First-principles data

In experiments on bulk As2Te3 (monoclinic, C2/m), the band gap is 1.0 eV (0 K). According to HSE06@PBE, a 2D sheet of arsenic telluride [C2/m] (2 layers) has a theoretical E_g of 0.97 eV. At the DFT (PBE) level, a (100) slab of ErRuNiSi2 [I-4m2] (4.0 Å film) shows a magnetic moment per atom of 0.51 μB per atom. At the rVV10 level, a selenium-on-antimony substitution in K3Au3Sb2 [R-3m] (1 in 8) shows a theoretical width of the largest electronic gap close to E_F of 0.806 eV and a theoretical energy separation between the highest filled and lowest empty states of 0.000 eV. According to DFT (PBEsol), a (11-20) film of TaSiC2 (about 10 Å thick (on the ordered crystal's own axes), with Zr for the outermost Ta) has a WF of 3.07 eV. At the DFT (PBEsol) level, a sheet of SnSb2Te4 [R-3m] (2 layers) shows a theoretical E_g of 0.32 eV. At the DFT (PBEsol) level, a (11-20) slab of ordered Hg0.4Mg0.6S0.8Se0.2 [R3m] (6.2 Å film) shows an electron affinity of 3.94 eV. At the DFT (PBE) level, MgCd2Zn3O6 [Cm] shows an avg. distance from Zn to its 4 NNs of 2.017 Å. At the DFT (PBEsol) level, a (010) slab of ScCu3In2O6 [C2/m] (9.8 Å film) shows an E_surf of 0.95 J/m2.